Computed values

1. Fe5Co3PdNi (P4mm): r2SCAN (remark: doubtful: it relaxed to a cell whose proportions differ from the given one's by over 8%) bulk modulus B 188 GPa
2. GaAlNAs (Pmn21): PBEsol bulk modulus B 109 GPa